Simulation summary

r²SCAN + SOC run on B1 F1 Se1 (space group R3m, #160) finished: spin-orbit-induced spin splitting in the valence band = 0.00 meV, CB spin splitting = 0.00 meV, spin-splitting coefficient α_CB = 0.23 eV Å
r²SCAN + SOC run on K2GeSe4 (space group P21/c) finished: spin-orbit-induced spin splitting in the valence band = 0.00 meV, valence-band spin-splitting coefficient α = 0.00 eV Å, CB spin splitting = 0.00 meV, spin-splitting coefficient α_CB = 0.00 eV Å
r²SCAN + SOC run on C26H31N3O6 (space group P1, #1) finished: spin-orbit-induced spin splitting in the valence band = 0.00 meV, CB spin splitting = 0.00 meV
r²SCAN + SOC run on Ag1 F6 V1 (space group P4_2/mcm, #132) finished: spin-orbit-induced spin splitting in the valence band = 0.00 meV, valence-band spin-splitting coefficient α = 0.00 eV Å, CB spin splitting = 0.00 meV, spin-splitting coefficient α_CB = 0.00 eV Å
r²SCAN + SOC run on C20H12Br2N2 (space group P-1, #2) finished: spin-orbit-induced spin splitting in the valence band = 0.00 meV, valence-band spin-splitting coefficient α = 0.00 eV Å, CB spin splitting = 0.00 meV, spin-splitting coefficient α_CB = 0.00 eV Å
r²SCAN + SOC run on C12H16O3S (space group P2_1, #4) finished: spin-orbit-induced spin splitting in the valence band = 0.00 meV, CB spin splitting = 0.00 meV
r²SCAN + SOC run on Cs3H2I (space group P-3m1) finished: spin-orbit-induced spin splitting in the valence band = 0.00 meV, valence-band spin-splitting coefficient α = 0.00 eV Å, CB spin splitting = 0.00 meV, spin-splitting coefficient α_CB = 0.00 eV Å
r²SCAN + SOC run on O6 Sr2 Ti1 Zr1 (space group I4/m, #87) finished: spin-orbit-induced spin splitting in the valence band = 0.00 meV, valence-band spin-splitting coefficient α = 0.00 eV Å, CB spin splitting = 0.00 meV, spin-splitting coefficient α_CB = 0.00 eV Å
r²SCAN + SOC run on Rb1 Se3 Si1 (space group P-1, #2) finished: spin-orbit-induced spin splitting in the valence band = 0.00 meV, valence-band spin-splitting coefficient α = 0.00 eV Å, CB spin splitting = 0.00 meV, spin-splitting coefficient α_CB = 0.00 eV Å
r²SCAN + SOC run on Br1 Cl2 Rb1 (space group R-3m, #166) finished: spin-orbit-induced spin splitting in the valence band = 0.00 meV, valence-band spin-splitting coefficient α = 0.00 eV Å, CB spin splitting = 0.00 meV, spin-splitting coefficient α_CB = 0.00 eV Å
r²SCAN + SOC run on Ag2 Ca1 S4 Sn1 (space group I-42m, #121) finished: spin-orbit-induced spin splitting in the valence band = 0.00 meV, valence-band spin-splitting coefficient α = 0.09 eV Å, CB spin splitting = 0.00 meV
r²SCAN + SOC run on Bi1 La3 S6 (space group Cmc2_1, #36) finished: spin-orbit-induced spin splitting in the valence band = 0.00 meV, valence-band spin-splitting coefficient α = 0.05 eV Å, CB spin splitting = 44 meV, spin-splitting coefficient α_CB = 0.29 eV Å
r²SCAN + SOC run on F7 Li4 Tl1 (space group F-43m, #216) finished: spin-orbit-induced spin splitting in the valence band = 0.00 meV, CB spin splitting = 0.00 meV
r²SCAN + SOC run on Mg1 Rh2 Se4 (space group Fd-3m, #227) finished: spin-orbit-induced spin splitting in the valence band = 0.00 meV, valence-band spin-splitting coefficient α = 0.00 eV Å, CB spin splitting = 0.00 meV, spin-splitting coefficient α_CB = 0.00 eV Å
r²SCAN + SOC run on Cl6 In1 Sr1 Y1 (space group P-31c, #163) finished: spin-orbit-induced spin splitting in the valence band = 0.00 meV, valence-band spin-splitting coefficient α = 0.00 eV Å, CB spin splitting = 0.00 meV, spin-splitting coefficient α_CB = 0.00 eV Å
r²SCAN + SOC run on CuInAl4S8 (space group R3m) finished: spin-orbit-induced spin splitting in the valence band = 11 meV, CB spin splitting = 0.00 meV